InZn2Sc3O8 [Cm] was studied in MACE-MPA-0 (machine-learned potential), where its E_f equals -2.7 eV per atom.

Within SevenNet-0+D3(BJ) (machine-learned potential), Hg3PO4Br [P213] is found to have an E_f of -1.2 eV per atom.

FeCoPd2 [F-43m] was studied in PET-OMat-S (machine-learned potential), where its E_f equals 0.1 eV per atom.

Within RPBE, Ir3TiO8 [Cmmm] (remark: doubtful: it includes the strain energy of another functional's geometry) is found to have an E_f of -1.1 eV per atom.

Within DFT (PBE), Pb2SbTaO6 [P4/mmm] is found to have an E_f of -1.6 eV per atom.

Within r2SCAN+rVV10, ZnMgO2 [Pmn21] (remark: doubtful: it includes the strain energy of another functional's geometry) is found to have an E_f of -2.2 eV per atom.

RuPbO3 [Pm-3m] was studied in DFT (PBE), where its E_f equals -0.9 eV per atom.

AlGaZnO4 [Imma] was studied in DFT-LDA (remark: doubtful: it includes the strain energy of another functional's geometry), where its E_f equals -2.5 eV per atom.

VTaTi2Si8 [C222] was studied in DFT (PBEsol), where its E_f equals -0.6 eV per atom.

CoTiTe4 [P2/m] was studied in r2SCAN+rVV10 (remark: doubtful: it includes the strain energy of another functional's geometry), where its E_f equals -0.4 eV per atom.

Within DFT (PBE), HgCdAsBr [R3m] is found to have an E_f of -0.3 eV per atom.

ScGaO3 [R-3] was studied in TPSS (remark: doubtful: it includes the strain energy of another functional's geometry), where its E_f equals -2.7 eV per atom.

W4S3Se5 [P3m1] (P3m1 ordering, 10% unlike pairs) was studied in DFT-LDA (remark: doubtful: it includes the strain energy of another functional's geometry), where its E_f equals -0.8 eV per atom.

Within DFT (PBE), SnHfSe4 [R-3m] is found to have an E_f of -0.6 eV per atom.

boron nitride [P-6m2] was studied in optB88-vdW, where its E_f equals 1.0 eV per atom. In experiments on BN (phase not stated), the formation enthalpy is -59.97 kcal/mol, or -1.3 eV/atom (298 K, crystalline, fluorine bomb calorimetry).

BiCoO2S [Pmm2] was studied in rev-vdW-DF2, where its E_f equals -0.7 eV per atom.

Within DFT-LDA, Ni2Co4Fe3Ge3 [P-3m1] (remark: doubtful: it includes the strain energy of another functional's geometry) is found to have an E_f of -0.1 eV per atom.

TiTaNb2Ir8 [R3m] was studied in r2SCAN meta-GGA, where its E_f equals -0.3 eV per atom.

AuCs2PI6 [P4/mmm] was studied in PET-OMAD-S (machine-learned potential), where its E_f equals -0.8 eV per atom.

SbBN2 [Pmmn] was studied in DFT-LDA (remark: doubtful: it includes the strain energy of another functional's geometry), where its E_f equals 0.0 eV per atom.

PbPtSeTe [P4/mmm] was studied in DFT (PBEsol), where its E_f equals -0.1 eV per atom.

FeCrO3 [R32] was studied in DFT (PBEsol) (remark: doubtful: it includes the strain energy of another functional's geometry), where its E_f equals -1.6 eV per atom.

Within DFT-LDA, Fe2CoMn [Imm2] (remark: doubtful: it includes the strain energy of another functional's geometry) is found to have an E_f of -0.1 eV per atom.

Gd6PtAg12Al4 [Im-3m] was studied in PBE+U, where its E_f equals -0.4 eV per atom.

γ′-Ni2Fe2N was studied in MACE-MPA-0 (machine-learned potential), where its E_f equals 0.0 eV per atom.

HfSnSi2S8 [Pmmm] was studied in r2SCAN meta-GGA (remark: doubtful: it includes the strain energy of another functional's geometry), where its E_f equals -0.6 eV per atom.

Sn5Ge3Si4 [P3m1] was studied in MACE-MPA-0 (machine-learned potential), where its E_f equals 0.1 eV per atom.

Within PET-OMAD-S (machine-learned potential), GaAlAs2 [Pm] is found to have an E_f of -0.4 eV per atom.

Within DFT (PBEsol), Co2CaO4 [Fd-3m] is found to have an E_f of -1.7 eV per atom.

Li2Ni3Si [P4332] was studied in DFT (PBE), where its E_f equals -0.3 eV per atom.

SnTiSe4 [P-3m1] was studied in PBE+D3(BJ), where its E_f equals -0.7 eV per atom.

AlAu [R-3m] was studied in r2SCAN meta-GGA, where its E_f equals -0.3 eV per atom. In experiments on AlAu (phase not stated), the formation enthalpy is -77.4 kJ/mol, or -0.401 eV/atom (assumed ordered).